## reaction TiI4* → TiI3* + I* on Al-terminated γ-TiAl(110) precovered with 8.8 CH3 per nm², slab cell with a surface area of 1.37 nm²
RPBE//rev-vdW-DF2 results
remark: the layer has a lower arrangement that the search missed; the surface itself rearranges; may include the slab's own magnetism; counts from the reactant's rearranged layer; the search may have missed a lower arrangement of the layer; may include a further rebuilding of the surface; the layer is metastable; it binds differently on the clean surface; DFT didn't follow the whole path; the clean surface's value is doubtful
ΔETS relative to the clean surface (gas-phase reference for both): 0.98 eV

## CH₃CHI(ads) on Ru(0001) with an initial acetylacetonate coverage of 2.5 per nm², 1.59 nm² cell, acac: acetylacetonate
r²SCAN+rVV10//rev-vdW-DF2 results
remark: the same calculation in rev-vdW-DF2 missed its lab check on clean surfaces; the clean surface's cell may differ in width
adsorption energy relative to that on the clean surface (positive = destabilized): -0.68 eV

## an In vacancy near the interface of Al2O3 on As-terminated In0.5Ga0.5As(001), 8.4 Å into the In0.5Ga0.5As from interface 2, the lower As-terminated (001) face of In0.5Ga0.5As against Al2O3, at a site bonded to 4 As
HSE06 results
remark: one site in one model; the defect moves or rebonds away from this site
integrated spin density in charge state +1: 0.00 Bohr magnetons
shortest As-As distance across the vacancy in charge state +1: 2.46 Å

## amorphous In-Ga-O with In:Ga = 1:2, O atom (bonded to 3 Ga at 1.85 to 1.88 Å), quenched structure 8, no defects
r2SCAN results
remark: such values missed their lab check; a learned potential made the glass
¹⁷O quadrupolar coupling constant C_Q: 6.72 MHz
quadrupolar asymmetry parameter ηQ: 0.29

## bare Rh(111), surface Rh atom (bonded to 9 Rh, and to Cl and Mo of the adsorbate; 0.1 Å above the adsorbate-free surface's top heavy atom; one of 2 alike) beside the adsorbed product of the step MoOCl4 → MoOCl3* + Cl*, coverage 1.01 per nm²
PBEsol ΔSCF on r²SCAN+rVV10 geometries results
remark: its lab check passed, but had no case like this; the product may have lower forms
BE(Rh 3d5/2) relative to the Fermi edge with single-line experimental calibration: 306.92 eV
EB(Rh 3d5/2) − EB(substrate Rh 3d5/2): -0.30 eV

## an N vacancy with added OH near the interface of Si3N4 on the polar faces of GaN, 1.4 Å into the GaN from interface 1, the Ga face, (0001), of GaN against Si3N4
HISS results
remark: one site in one model; the passivant doesn't stay bonded at the defect; includes a wider rearrangement of the stack; not checked against measurements
ΔE_rxn for passivation against O₂ and H₂ molecules at a mid-gap EF of GaN (negative exothermic): -4.52 eV
passivation energy using H₂O, liberating 1/2 H₂, negative when exothermic, with EF at gap centre of GaN: -1.76 eV

## h-boron nitride, nitrogen-hydrogen pair (N_B–Hᵢ), at the measured lattice, charge 0, spin 1/2, about Cs symmetry, nucleus: B with 3 N at 1.43 to 1.44 Å, 2.44 Å from the atom with the most spin, mean of 2 alike
r²SCAN on HSE06 geometries results
remark: in a test radical the isotropic part was over 25% off the all-electron value
isotropic ¹¹B hyperfine coupling constant: 13.8 MHz
A_dip(¹¹B) (A∥ = A_iso + 2A_dip): 2.87 MHz

## initially bare β-Si3N4(10-10), after adsorbing 4.5 H per nm², 1.32 nm² cell
r²SCAN+rVV10 results
remark: a rebuilt layer, which a real surface needn't reach; from a provisional projection
initial-state average ICOHP of the back bonds to Si left unbroken, for surface N that gains 1 added H neighbours: -10.63 eV
mean ICOHP per intact N–Si back bond in the modified surface, surface N carrying 1 added H: -8.60 eV

## amorphous Ga-Zn-O with Ga:Zn = 2:1, O atom (bonded to 1 Ga and 3 Zn; 2.84 Å from the defect) at an O vacancy with one H 3.5 Å away (charge -1; as H on metal; the missing O was bonded to 2 Ga and 1 Zn; the metals nearest to the vacant site are Ga at 1.3 Å, Ga at 1.8 Å, Zn at 2.1 Å, Ga at 3.2 Å and Ga at 3.5 Å)
HSE06 on r²SCAN geometries results
remark: such values missed their lab check; a learned potential made the glass; metals trap two of the electrons
¹⁷O quadrupolar coupling constant C_Q: 2.22 MHz

## SiH3(NMe2) adsorbed on TiN(111), with a full layer of F in the places of the next N, coverage 1.08 per nm², intact
r²SCAN+rVV10 results
remark: an idealized termination
slab deformation energy: 0.01 eV
adsorbate deformation energy: 0.01 eV
interaction energy of the strained adsorbate and surface in the distortion/interaction analysis: -0.46 eV
nonlocal correlation contribution to the adsorption energy (dispersion): -0.33 eV

## monoclinic zirconia, hafnium-niobium pair (HfZr–NbZr), charge -1, spin 1, about C1 symmetry, nucleus: Hf with 7 O at 2.06 to 2.25 Å, part of the defect, 4.06 Å from the atom with the most spin
HSE06 results
remark: hardly checked against measurements for such a metal; the isotropic part lacks core polarization
hafnium-177 hyperfine interaction tensor eigenvalue closest to zero: 2.18 MHz
¹⁷⁷Hf principal hyperfine coupling constant (middle by magnitude): 2.21 MHz
¹⁷⁷Hf HFC principal value Aii (greatest in magnitude): 2.99 MHz

## rutile titanium dioxide (P4₂/mnm), titanium-site rhenium (ReTi), spin state with total moment 1 μB for defect charge +2 and 2 μB for defect charge +1, metastable form of the defect at charge +1
HSE06 results
remark: depends on the cell's size; such barriers missed their lab check, and real ones can be far lower
Marcus-theory energy barrier to electron capture, initial charge +2: 0.03 eV